In2Ga3AsBi4 in R3m by PBEsol → density of states within about 0.2 eV of the Fermi energy 0.175 states/eV per atom
MgBa2S2Cl2 in I4/mmm by PBEsol → single-crystal elastic constant C33 75.52 GPa, single-crystal elastic constant C44 11.03 GPa, maximum zone-centre vibrational frequency of the computational cell 387.3 cm^-1, Poisson's ratio from the Hill-averaged bulk and shear moduli 0.302, longitudinal wave speed c_L in a polycrystal 4.200 km/s, shear sound speed (polycrystalline) 2.239 km/s